First-principles data

Task: estimate the r²SCAN on r²SCAN+rVV10 geometries result for a surface Al atom (bonded to 3 N, and to O of the adsorbate; 1.8 Å below the adsorbate-free surface's top heavy atom; Al-N 1.86 to 1.88 Å, Al-adsorbate O 1.93 Å) beside intact adsorbed acetylacetone (enol) on (0001) surface of AlN with three fluorine atoms for every four outermost aluminum atoms (adsorbed at an areal density of 1.00/nm²) (remark: the slab has an unscreened polarization field; a bond of the surface opens).
Answer: initial-state Bader charge of Al (no core hole) 2.42 e and QTAIM charge of Al in the presence of the core hole, including the hole's charge 2.73 e

Q: What does r²SCAN on r²SCAN+rVV10 geometries give for an Al atom (in C4H10AlO; bonded to O and C, and to 3 O of the surface) of the adsorbed product of the step O-H* + AlMe2(OiPr) → O-AlMe(OiPr)* + CH4 on surface-hydroxylated (0001) α-Al₂O₃ (areal density of bridging OH = 15.3 nm⁻²) (adsorbed at an areal density of 0.73/nm²) (remark: the product may have lower forms)?
A: The initial-state Bader charge of Al (no core hole) is 2.45 e, the QTAIM charge of Al in the presence of the core hole, including the hole's charge is 2.77 e and the ΔN_Bader of the adsorbate (core-hole state minus ground state, overestimates charge transfer) is 0.31.